{"compound": "low-density amorphous InGaZnO4 (5.24 g/cm³)", "system": "In atom (neighbours O at 2.15, 2.23, 2.25, 2.30 and 2.47 Å; H at 1.75 Å; nearest metal Zn at 2.96 Å; 1.75 Å from the defect) at interstitial H (charge -1; as H on metal; nearest metals In at 1.7 Å, Ga at 2.7 Å, Zn at 3.0 Å, Zn at 3.3 Å and Ga at 3.5 Å)", "method": "r2SCAN ΔSCF", "remark": "not checked against measurements; a learned potential made the glass; usually not the lowest form at this charge; without the cell's charged background, about 0.2 eV higher per unit of positive charge", "ΔBE(In 3d) relative to the In mean in the defect-free film [eV]": -0.12}